DFT results

When TaSe (space group P1) is calculated with r2SCAN+rVV10 (remark: the magnetic order is undecided), the max. atomic moment is 0.36 μB, the magnetisation μ_0M is 0.01 T, the magnitude of the spin polarization at the Fermi level is 2 % and the energetic preference for ferromagnetism over the lowest-lying alternative ordering is -1 meV per magnetic atom.
When LaMn₂Ni₃ (space group Cmmm) is calculated with r2SCAN, the crystal density is 7.50 g/cm³, the formation energy with respect to competing phases is 67 meV atom⁻¹, the cohesive energy E_c is 4.27 eV/atom and the total density of states (TDOS) at E_F is 0.60 per eV per atom.
We ran r2SCAN+rVV10 on Cu₂MgSiTe₃S (space group Cm) and found that its enthalpy of formation is -0.42 eV/atom.
We ran r2SCAN+U on LaTi₃O₆ (space group P2₁/c) and found that its volume per atom is 12.1 Å³ per atom.
We ran r2SCAN on Pt₂FeGa (space group I4/mmm) and found that its volume per atom is 14.2 Å³ per atom.
We ran r2SCAN on Ca₃La₂N₄ (space group C2/m) (no spin) and found that its enthalpy of formation is -1.14 eV/atom.
When NaLiCdSnS4 (space group Pc) is calculated with HSE06, the calculated band gap is 3.26 eV.
When YAl(BO₃)₂ (space group P6₃/m) is calculated with r2SCAN, the bulk modulus is 180 GPa.
When the (310) surface of V3Mn4Ga (space group Im-3m) is calculated with PBEsol, the E_surf is 3.19 J/m^2.
When BaMoO₃ (space group R-3m) is calculated with r2SCAN, the bulk modulus is 145 GPa.
When LiMnMoO₄F (space group Cc) is calculated with r2SCAN (remark: not an altermagnet), the spin polarisation of the current along its most favourable direction is 0.00 %, the maximum altermagnetic splitting ΔE_max is 0.00 eV and the mean altermagnetic band splitting is 0.000 eV.
When Li10Fe6V(PO4)8 (space group P1) is calculated with r2SCAN+U, the calculated direct gap E_g^dir is 1.88 eV.